DFT results

| formula | symmetry | functional | remark | formation energy per atom [eV atom⁻¹] | measured |
|---|---|---|---|---|---|
| monoclinic In6PSb5 | No. 5 | r2SCAN | - | -0.25 | - |
| tetragonal La2MoO6 | No. 142 | vdW-DF2 | doubtful: it includes the strain energy of another functional's geometry | -3.34 | - |
| orthorhombic Ir5RhCo10 | No. 21 | r2SCAN | - | 0.02 | - |
| orthorhombic Rh3CuZn2 | No. 65 | PBEsol | - | -0.18 | - |
| monoclinic Hf4InN | No. 10 | HSE06 | - | -0.70 | - |
| tetragonal Sc3Mo4 | No. 139 | PBEsol | - | 0.01 | - |
| monoclinic diindium pentatelluride (In2Te5) | No. 12 | r²SCAN+D3(BJ)-ATM | - | -0.31 | In2Te5 (phase not stated): formation enthalpy -0.2596 eV/atom (298.15 K) |
| monoclinic Lu5Ir2 | No. 15 | BLYP | doubtful: it includes the strain energy of another functional's geometry | -0.82 | - |
| SrZnO2 | P3121 | r²SCAN+D3(BJ) | - | -2.33 | - |
| monoclinic Au2AgPd7Sn2 | No. 8 | HSE06 | - | -0.39 | - |
| monoclinic W4Mo2C3 | No. 8 | BEEF-vdW | doubtful: it includes the strain energy of another functional's geometry | -0.07 | - |
| tetragonal ZrCo4Ge6 | No. 121 | LDA | doubtful: it includes the strain energy of another functional's geometry | -0.41 | - |
| tetragonal LaCu2P2 | No. 129 | r2SCAN | - | -0.81 | - |
| trigonal Sc3AsS2 | No. 164 | optB86b-vdW | doubtful: it includes the strain energy of another functional's geometry | -1.88 | - |
| monoclinic CdHg2Zn2Te5 | No. 5 | r²SCAN+D4 | - | -0.40 | - |
| orthorhombic TiNiSi | Pnma | PBEsol | - | -0.91 | - |